Computed values

[HISS] triclinic AgZnInSe3 in P1, no. 1: V/N = 26.0 Å³/atom
[r2SCAN+D3(BJ)-ATM] tetragonal FrRbK2OBr2 in I4mm, no. 107: V/N = 34.5 Å³/atom
[PBEsol] rhombohedral Nb2WB6 in R-3m, no. 166: V/N = 8.9 Å³/atom
[r²SCAN] cubic V2MoCr in F-43m, no. 216: V/N = 13.3 Å³/atom